{"compound": "SrLaAg10", "space_group": "Pmmm, No. 47", "method": "DFT (r2SCAN)", "lattice constant a [Å]": 4.641, "lattice constant b [Å]": 5.655, "lattice constant c [Å]": 9.786}
{"compound": "K4BeP2", "space_group": "R-3m, No. 166", "system": "Ge substituting for P (Ge_P), 1 out of 14", "method": "DFT (r2SCAN)", "lattice constant a [Å]": 5.586, "lattice constant c [Å]": 25.31, "mean distance from the doped site to its nearest neighbour [Å]": 2.157, "change in volume per atom [%]": 1.200}
{"compound": "WPd3", "space_group": "I4/mmm, No. 139", "system": "Li substituting for Pd (Li_Pd) (site 2 of 2), 6.67% Li-doped", "method": "DFT (r2SCAN)", "lattice constant a [Å]": 3.831, "lattice constant c [Å]": 8.042, "mean distance from the doped site to its 12 nearest neighbours [Å]": 2.738, "change in volume per atom [%]": -0.557}
{"compound": "α-tellurium dioxide", "space_group": "P41212, No. 92", "system": "Li substituting for Te (Li_Te), 25% Li-doped", "method": "DFT (r2SCAN)", "lattice constant a [Å]": 5.113, "lattice constant c [Å]": 6.095, "mean distance from the doped site to its 4 nearest neighbours [Å]": 2.027, "change in volume per atom [%]": -13.41}
{"compound": "Mg6CrMnO8", "space_group": "P4/mmm, No. 123", "method": "DFT (r2SCAN)", "lattice constant a [Å]": 4.283, "lattice constant c [Å]": 8.461}
{"compound": "hexagonal La2O3", "space_group": "P-3m1", "system": "V substituting for La, 1 in 18", "method": "DFT-PBEsol", "lattice constant a [Å]": 3.874, "lattice constant c [Å]": 6.099, "mean distance from the doped site to its 7 nearest neighbours [Å]": 2.527, "change in volume per atom [%]": -0.700}
{"compound": "Ti2TaMoAl8", "space_group": "Pmm2, No. 25", "system": "Hg substituting for Al (Hg_Al) (site 3 of 8), 1 out of 16", "method": "DFT-PBEsol", "lattice constant a [Å]": 3.897, "lattice constant b [Å]": 4.021, "lattice constant c [Å]": 12.00, "mean distance from the doped site to its 12 nearest neighbours [Å]": 2.852, "change in volume per atom [%]": 1.561}
{"compound": "Mg5PrY2", "space_group": "Fmmm, No. 69", "method": "DFT-PBEsol", "lattice constant a [Å]": 7.445, "lattice constant b [Å]": 7.447, "lattice constant c [Å]": 14.86, "density [g/cm³]": 3.550, "mean distance to the nearest neighbour [Å]": 3.175, "mean distance from Pr to its 8 nearest neighbours [Å]": 3.197}